We ran PET-OMAD-S (machine-learned potential) on Pd$_{8}$GaTe$_{2}$ in P$\bar{1}$, triclinic and found that its bulk modulus B$_{0}$ is 154 GPa. We ran PBEsol on SnGe$_{3}$Se$_{8}$ in C2, monoclinic and found that its bulk modulus B$_{0}$ is 17 GPa.